InAlP2 in P-4m2, Pb-for-Al substitution; r2SCAN with HSE06 band edges (remark: this method missed its lab check); maximum stable charge state, q_max 1 e; lowest stable charge state -1 e
InAs, Nb-for-In substitution, charge +1, 1 unpaired electron, no free-carrier scattering, 1e20 defects/cm³; r2SCAN + T-matrix and Boltzmann transport (remark: this method missed its lab check on dopants that give free carriers; the defect's scattering is probably a little low; leaves out scattering by the defect's spin or reorientation; the host's gap nearly or wholly closes in this functional; sensitive to a small gap between the defect's levels); mean phonon-defect scattering rate τ⁻¹ at 0.5 THz from the force-constant perturbation V_K alone 0.14 ns⁻¹; mean phonon-defect scattering rate τ⁻¹ at 1 THz from the force-constant perturbation V_K alone 5.6 ns⁻¹; mean phonon-defect scattering rate τ⁻¹ at 1.5 THz from the force-constant perturbation V_K alone 42 ns⁻¹; mean phonon-defect scattering rate τ⁻¹ at 2 THz from the force-constant perturbation V_K alone 49 ns⁻¹